Computed values

Q: What does DFT-r2SCAN give for Cs2TeCl4Br2 [I4/mmm, tetragonal]?
A: The hole mass (harmonic mean over directions) is 1.497 m_e.

Q: What does DFT-r2SCAN give for BiO2(001) surface [C2/c, monoclinic] (9.3-Å-thick slab)?
A: The mean distance to the nearest neighbour is 2.089 Å, the distance between the film's outermost nuclei is 8.624 Å and the shortest distance between two atoms is 2.051 Å.

Q: What does DFT-HSE06 give for mercury incorporated on the thallium sublattice (Hg_Tl) (9-fold site) in Tl9GdTe6 [I4/m, tetragonal] (1 out of 18)?
A: The calculated widest gap near the Fermi level is 0.279 eV and the calculated gap between filled and empty levels is 0.000 eV.

Q: What does optB88-vdW give for ZrRb2ClBr5 [I4mm, tetragonal]?
A: The calculated widest gap near the Fermi level is 2.658 eV and the calculated gap between filled and empty levels is 2.658 eV.